Calculated properties

Calculations on BRe3 (space group Cmcm) with r2SCAN meta-GGA yield a density of 19.20 g/cm³, a formation energy with respect to competing phases of -25 meV atom⁻¹, a cohesive energy per atom of 7.43 eV atom⁻¹ and a DOS at the Fermi level of 0.54 per eV per atom. When it is measured, the density is 19.36 g/cm³ (orthorhombic, theoretical density).
Calculations on AlB2-type chromium diboride with DFT (PBEsol) yield a density of 5.45 g/cm³, a formation energy with respect to competing phases of 80 meV atom⁻¹ and a DOS at the Fermi level of 0.51 per eV per atom. Measurements on it find a density of 5.22 g/cm³ (pycnometry).
With r2SCAN meta-GGA, we obtain for vanadyl arsenate (space group P4/n) a density of 3.97 g/cm³, a formation energy with respect to competing phases of 11 meV atom⁻¹ and a cohesive energy per atom of 4.96 eV atom⁻¹.
With r2SCAN+rVV10, we obtain for S2Se7 (space group C2) a density of 4.33 g/cm³, a formation energy with respect to competing phases of 17 meV atom⁻¹ and a cohesive energy per atom of 2.77 eV atom⁻¹.
Calculations on Pb2Ti3O8 (space group C2/m) with r2SCAN+rVV10 yield a density of 6.43 g/cm³, a formation energy with respect to competing phases of 39 meV atom⁻¹ and a cohesive energy per atom of 6.11 eV atom⁻¹.
Calculations on Cr2GeO6 (space group Pnma) with r2SCAN meta-GGA yield a density of 4.81 g/cm³, a formation energy with respect to competing phases of 65 meV atom⁻¹ and a cohesive energy per atom of 5.10 eV atom⁻¹.
Calculations on Cu3O19Pa7 (space group P6_3/m) with r2SCAN meta-GGA yield a density of 8.00 g/cm³, a formation energy with respect to competing phases of 39 meV atom⁻¹ and a cohesive energy per atom of 7.10 eV atom⁻¹.
With r2SCAN+rVV10, we obtain for In2Se3 (space group Cm) a density of 5.64 g/cm³, a formation energy with respect to competing phases of 30 meV atom⁻¹ and a cohesive energy per atom of 3.32 eV atom⁻¹. Experimentally, In2Se3 (hexagonal) has a density of 5.8 g/cm³ (298 K). Experimentally, In2Se3 (phase not stated) has a cohesive energy of 3.05 eV per atom (heats of formation).
Calculations on C3Ca3P2Sr2 (space group Pnma) with r2SCAN meta-GGA yield a density of 3.20 g/cm³, a formation energy with respect to competing phases of 31 meV atom⁻¹ and a cohesive energy per atom of 4.71 eV atom⁻¹.
Calculations on ThV53 (space group Pm-3m) with DFT (PBEsol) yield a density of 6.85 g/cm³, a formation energy with respect to competing phases of 23 meV atom⁻¹ and a DOS at the Fermi level of 1.55 per eV per atom.
Calculations on Ti4Cd2AlC2Bi (space group P-3m1) with r2SCAN+rVV10 yield a density of 6.81 g/cm³, a cohesive energy per atom of 4.98 eV atom⁻¹ and a DOS at the Fermi level of 0.394 per eV per atom.
Calculations on Heusler HoPd2Sn with r2SCAN meta-GGA yield a density of 10.89 g/cm³, a formation energy with respect to competing phases of 9 meV atom⁻¹ and a DOS at the Fermi level of 0.45 per eV per atom.
Calculations on PdPtSi2 (space group P2_1/m) with r2SCAN meta-GGA yield a density of 9.94 g/cm³, a formation energy with respect to competing phases of -8 meV atom⁻¹, a cohesive energy per atom of 5.39 eV atom⁻¹ and a DOS at the Fermi level of 0.24 per eV per atom.
With r2SCAN meta-GGA, we obtain for Cu4V (space group I4/m) (spin polarisation off) a density of 8.53 g/cm³ and a DOS at the Fermi level of 0.968 per eV per atom.
With r2SCAN+rVV10, we obtain for KPtGa4Ge2 (space group P4/mmm) a density of 7.01 g/cm³, a cohesive energy per atom of 3.74 eV atom⁻¹ and a DOS at the Fermi level of 0.266 per eV per atom.
Calculations on Al5CsIr8Pt4Sc9Te2 (space group Pmmm) with r2SCAN meta-GGA yield a density of 9.87 g/cm³, a formation energy with respect to competing phases of 62 meV atom⁻¹, a cohesive energy per atom of 5.94 eV atom⁻¹ and a DOS at the Fermi level of 0.29 per eV per atom.